Calculated properties

1. AlCoNiO4 (No. 74): r2SCAN+U rigidity modulus 105 GPa, Young's modulus (Y) 270 GPa